First-principles data

With r2SCAN meta-GGA, we obtain for tetragonal Ra$_2$AuInO$_4$ (space group P4/mmm) a density of states effective mass for electrons of 0.28 m_0, a N$_C$ (300 K) of 3.8e+18 cm^-3, a splitting between the lowest and second-lowest conduction bands of 2.62 eV, an effective mass (holes) of 3.0 m_0, a density-of-states mass m$_d$* for holes of 9.0 m_0 and an effective valence band density of states (300 K) of 6.8e+20 cm^-3.